DFT results

- AlLa2Te in P4/mmm, #123: HISS density of states within about 0.2 eV of the Fermi energy 0.686 states/eV per atom, average band velocity magnitude at E_F 3.473 10⁵ m/s, elastic stiffness coefficient c11 60.63 GPa, elastic stiffness coefficient c12 82.07 GPa, elastic stiffness coefficient c13 12.44 GPa, elastic stiffness coefficient c33 129.7 GPa
- Ga3HgTi4 in I4/mmm, #139, on the lattice of Ti4Cu3Hg: LDA density of states within about 0.2 eV of the Fermi energy 0.747 states/eV per atom
- SSe3Sn3Te2 in P3m1, #156, on the lattice of Pt3SSe3Te2: HSE06+D3(BJ) (remark: doubtful: it relaxed to a cell whose proportions differ from the given one's by over 8%) density of states within about 0.2 eV of the Fermi energy 0.242 states/eV per atom
- GaSrY in I4/mmm, #139: HSE density of states within about 0.2 eV of the Fermi energy 0.154 states/eV per atom
- CoNiZn2 in P4/mmm: HSE density of states within about 0.2 eV of the Fermi energy 0.324 states/eV per atom, average band velocity magnitude at E_F 5.733 10⁵ m/s, shear modulus (VRH average) 82.68 GPa, VRH Young's modulus 212.1 GPa, elastic stiffness coefficient c11 295.3 GPa, elastic stiffness coefficient c12 55.62 GPa
- SnV2 in I4/mmm, #139, at 3 GPa: GGA-PBEsol density of states within about 0.2 eV of the Fermi energy 0.668 states/eV per atom, average band velocity magnitude at E_F 3.293 10⁵ m/s
- Ti5WZn2 in I4/mmm, #139: HSE density of states within about 0.2 eV of the Fermi energy 0.782 states/eV per atom
- CuNSn2Zr in P4/mmm, #123: HSE (remark: doubtful) density of states within about 0.2 eV of the Fermi energy 0.353 states/eV per atom
- IrMo3Pt2 in P4/mmm, #123: r²SCAN density of states within about 0.2 eV of the Fermi energy 0.720 states/eV per atom, direction-averaged ω_p 5.969 eV, ħω_p,ab 6.656 eV, c-axis Drude plasma frequency 4.278 eV, ρ_0λ averaged over transport directions 8.924 10⁻¹⁶ Ω m², in-plane ρ_0 × λ (⊥ c) 6.989 10⁻¹⁶ Ω m²
- Sn2Te6Ti in C2/m, #12: HSE density of states within about 0.2 eV of the Fermi energy 0.526 states/eV per atom
- Y2PdCdAl4 in Amm2: HSE density of states within about 0.2 eV of the Fermi energy 0.302 states/eV per atom
- BaAgZn2Ga in Imm2: vdW-DF2 density of states within about 0.2 eV of the Fermi energy 0.575 states/eV per atom
- AlAs4NSb4 in I-4, #82, on the lattice of Sb4GaNAs4: r²SCAN density of states within about 0.2 eV of the Fermi energy 0.073 states/eV per atom
- CoFeTa4 in I422, #97, +3% shear strain between [110] and [001]: HSE density of states within about 0.2 eV of the Fermi energy 0.652 states/eV per atom, elastic strain energy 2.912 meV/atom, shear stress σ_s 2.026 GPa
- Eu2O2Se in P-3m1, -3% uniaxial strain along [11-20], other dimensions held: SCAN+rVV10 density of states within about 0.2 eV of the Fermi energy 0.853 states/eV per atom, spin polarization near E_F 95.90 %, largest on-site spin moment 6.117 μB
- CGe2Sn in R3m, #160, +1% biaxial strain in the (0001) plane: HSE density of states within about 0.2 eV of the Fermi energy 0.022 states/eV per atom
- Cu2TaW in Pm, #6: OFR2 density of states within about 0.2 eV of the Fermi energy 0.502 states/eV per atom, average band velocity magnitude at E_F 4.269 10⁵ m/s
- Ni2ReTi3 in P4/mmm, #123, -3% uniaxial strain along [100]: HSE density of states within about 0.2 eV of the Fermi energy 0.719 states/eV per atom, uniaxial stress σ (positive in tension) -8.552 GPa
- FeO6Y2Zn in R-3, #148, on the lattice of La2FeZnO6: r²SCAN density of states within about 0.2 eV of the Fermi energy 0.182 states/eV per atom, spin polarization near E_F 100 %, largest on-site spin moment 3.491 μB
- TiNbRu6 in P4/mmm: LDA density of states within about 0.2 eV of the Fermi energy 1.205 states/eV per atom
- AuB in I4/mmm, on the lattice of PtB: GGA-PBEsol density of states within about 0.2 eV of the Fermi energy 0.420 states/eV per atom, average band velocity magnitude at E_F 6.957 10⁵ m/s, direction-averaged ω_p 6.669 eV, ħω_p,ab 7.530 eV, c-axis Drude plasma frequency 4.476 eV, ρ_0λ averaged over transport directions 8.566 10⁻¹⁶ Ω m²
- 2H-Ag, +1.5% shear strain between [11-20] and [0001]: TPSS density of states within about 0.2 eV of the Fermi energy 0.281 states/eV per atom, average band velocity magnitude at E_F 13.47 10⁵ m/s
- MgRh2W in P4/mmm, #123, +4.5% biaxial strain in the (100) plane: HSE density of states within about 0.2 eV of the Fermi energy 0.526 states/eV per atom, mean in-plane stress σ_∥ (positive = tensile) 13.89 GPa
- Mo4NbTi in F-43m, #216: r²SCAN density of states within about 0.2 eV of the Fermi energy 0.706 states/eV per atom